## ZnAl2O4 spinel (space group Fd-3m)
revTPSS results
calculated direct gap Eg^dir: 3.95 eV